Computed values

PBE predicts that SnIrO4 [Cmmm, no. 65] (+2% isotropic strain within the (100) plane) has a longest Ir–neighbour distance in the first coordination sphere of 2.053 Å and a (100) out-of-plane strain of -0.677 %.
PBEsol gives ScLaPbO4 [I4mm, no. 107] (ε_[001] = -1.5%, uniaxial) an average strain perpendicular to the loading direction of 0.661 %.
GFN1-xTB (tight binding) gives Si5Ge3 [P-43m, no. 215] a lowest zone-centre optic mode frequency (negative when imaginary) of 80.18 1/cm.
HSE06@PBE gives SnSi3Ge4 [P-4m2, no. 115] (uniaxially strained by +1.6% along [001], zero transverse strain) a calculated direct gap Eg,dir of 0.958 eV.
PBE predicts that HgCd2MgSe4 [Pmm2, no. 25] (ε_[010] = +3%, uniaxial) has an effective mass of electrons of 0.06 m0.
HSE06@PBE gives an atomically thin sheet of Sb2SeTe2 an electron affinity of 4.2 eV.
MACE-MPA-0 (machine-learned potential) predicts that TiHfO4 [Pnc2, no. 30] (-1.2% isotropic strain within the (001) plane) has a strain energy Es of 3.409 meV per atom and an average in-plane stress (tensile positive) of -3.934 GPa.
PBE predicts that MgCd3 [R-3m, no. 166] has a calculated band gap Eg of 0.0 eV. As measured, MgCd3 (DO_19, P63/mmc) has a band gap of 0 eV (a metal, no gap).
GFN1-xTB (tight binding) predicts that In4P2AsSb [P-4m2, no. 115] (-1.5% isotropic strain within the (001) plane) (remark: without LO-TO splitting) has a highest phonon wavenumber at q = 0 (without LO–TO splitting) of 342 1/cm.
PBEsol predicts that ZnCdO2 [R3m, no. 160] has a second-order elastic constant C44 of 16.84 GPa, a νH of 0.405, a vL (polycrystal) of 4.864 km s⁻¹, a polycrystalline transverse sound velocity of 1.942 km s⁻¹ and a Debye temperature from elastic constants of 273.1 K.
PBE+D3(BJ) predicts that 2H-SnS2 [P-3m1, no. 164] (+3% isotropic strain within the (0001) plane) has an average volume per atom of 23 A^3/atom.
r2SCAN predicts that Y2La4O9 [R3, no. 146] has a shear modulus (VRH average) of 37.44 GPa, a Hill-averaged Young's modulus of 102.3 GPa, a second-order elastic constant C11 of 217.3 GPa, a second-order elastic constant C12 of 135.9 GPa and a second-order elastic constant C13 of 85.96 GPa.